SnSi₂Ge₃ (C222, orthorhombic), (001) biaxial strain, ε_∥ = +2%, ε_⊥ = 0 | HSE06@PBE | calculated VBM–CBM gap 0.7 eV
ordered Sc₀.₅Ga₀.₅N (P3m1, trigonal) | HSEsol | calculated VBM–CBM gap 3.2 eV
As₂Te₂Se (R3m, rhombohedral) | HSE06@PBE (remark: doubtful) | calculated VBM–CBM gap 0.4 eV [lab value: As2Te2Se (amorphous): optical gap = 0.83 eV (298 K, glass; edge at 15% transmission, 0.178 cm thick (absorption about 8 cm-1), optical transmission)]
AlInGa₂As₄ (P4̄m2, tetragonal), uniaxially strained by -1.5% along [110] | HSE06@PBE | calculated VBM–CBM gap 1.1 eV
ordered Sn₀.₅Si₀.₅O₂ (F4̄3m, cubic), lattice parameters set to TiSiO₄ values | DFT-PBE | calculated VBM–CBM gap 3.8 eV
6H-zinc monoselenide, uniaxially strained by +3% along [11̄00] | DFT-r2SCAN | calculated VBM–CBM gap 1.8 eV [lab value: unstrained ZnSe (F-43m): band gap = 2.7 eV (bulk)]
TiWO₅ (I4mm, tetragonal), lattice parameters set to HfWO₅ values | revTPSS | calculated VBM–CBM gap 0.7 eV
SnTi₂O₆ (C222, orthorhombic) | DFT (LDA) | calculated VBM–CBM gap 3.3 eV